Computed values

Calculations on the (101) surface of Rh3Ge (space group I4/mcm) with DFT-r2SCAN yield a surface energy of 1.84 J/m².
With r²SCAN+DMFT at 600 K, paramagnetic, we obtain for Ti7Li4O16 (space group Pnnm) a largest unscreened (instantaneous) local moment along one axis within DMFT of 1.15 μB and a largest long-time local moment (z component, paramagnetic DMFT) of 0.03 μB.
Calculations on Hf2N (space group Pnnm) with DFT-r2SCAN yield a shear modulus G of 119 GPa and a Young's modulus of 298 GPa.
Calculations on L21 VFe2Si with PBEsol+DMFT at 600 K with a fixed double counting yield a DMFT magnetic-ion character of the band-edge states (lesser of the two edge values, 0 if there is no gap or a broad band defines it) of 0.00 % and a mean long-time local moment on iron in dynamical mean-field theory of 0.59 μB.
Calculations on Ba4Y2Fe2O11 (space group Pmc21) with DFT-HSE06 yield a formation energy from the elements of -2.63 eV per atom.
With r²SCAN+rVV10, we obtain for CsSb5Te8 (space group C2/m) a shear modulus G of 12 GPa and a Young's modulus of 32 GPa.
With DFT-HSE06, we obtain for β-ZrNI a calculated direct gap Eg^dir of 2.74 eV and a calculated band gap including spin-orbit coupling of 1.07 eV.
Calculations on Al4Co5Mn (space group P4/mmm) with DFT-r2SCAN yield a density of 6.65 g cm⁻³, a decomposition energy (negative if stable) of 16 meV/atom, an energy of cohesion of 4.57 eV per atom and a total DOS at the Fermi energy of 0.26 per eV per atom.
Calculations on α-Al with DFT-r2SCAN yield a formation energy from the elements of 0.00 eV per atom.
With DFT-r2SCAN, we obtain for PdPtGe (space group P4/nmm) an energy difference (half-Heusler minus reference structure) of 17 meV/atom.
Calculations on La3Co2Sn7 (space group Cmmm) with DFT-r2SCAN yield a bulk elastic modulus of 71 GPa.
Calculations on AlScSe3 (space group Ama2) with r²SCAN+rVV10 yield a cell volume per atom of 26.4 A^3/atom.